Calculated properties

4H-silicon carbide (P6_3mc, #186), arsenic at the silicon position adjacent to the carbon self-interstitial (As_Si–C_i), 4H polytype, charge 0, spin 1/2, on the hexagonal site of Si, about Cs symmetry, nucleus: C with 4 Si at 1.85 to 1.91 Å, 2.64 Å from the atom with the most spin, mean of 2 alike; DD-PBE0 on HSE06 geometries; ¹³C isotropic hyperfine parameter a_iso: 24.6 MHz; ¹³C anisotropic hyperfine parameter b (A∥ = a + 2b): 2.78 MHz; ∫(ρ↑ − ρ↓) dV over the atom's Voronoi cell: 0.026 electrons